HSE06 hybrid DFT run on PbMn13SeS13 (space group P1) finished: site magnetic moment (max.) = 4.45 μB, magnetisation μ_0M = 0.00 T, energy gain of the FM state over the most stable alternative spin configuration = -55 meV per magnetic atom
r2SCAN+U run on Ni8Nb15WO48 (space group P1) (remark: the magnetic order is undecided) finished: site magnetic moment (max.) = 1.71 μB, magnetisation μ_0M = 0.04 T, energy gain of the FM state over the most stable alternative spin configuration = -4 meV per magnetic atom